{"compound": "Ce2O(AsO4)2", "space_group": "Cmce", "method": "r²SCAN shifted to the HSE06 gap", "absorption threshold for vertical transitions at α = 1 μm⁻¹ [eV]": 3.89, "calculated onset–gap separation (E_onset − E_gap) [eV]": 0.08, "absorption threshold for vertical transitions at α = 10 μm⁻¹ [eV]": 3.99, "direct absorption coefficient at 589 nm [per μm]": 0.00, "ideal solar cell efficiency for a 0.5 μm thick absorber with direct absorption only [%]": 0.1}
{"compound": "BaBiO(AsO4)", "space_group": "P-1", "method": "r²SCAN shifted to the HSE06 gap + SOC", "absorption threshold for vertical transitions at α = 1 μm⁻¹ [eV]": 4.52, "calculated onset–gap separation (E_onset − E_gap) [eV]": 0.09, "absorption threshold for vertical transitions at α = 10 μm⁻¹ [eV]": 4.82, "direct absorption coefficient at 589 nm [per μm]": 0.00, "ideal solar cell efficiency for a 0.5 μm thick absorber with direct absorption only [%]": 0.0}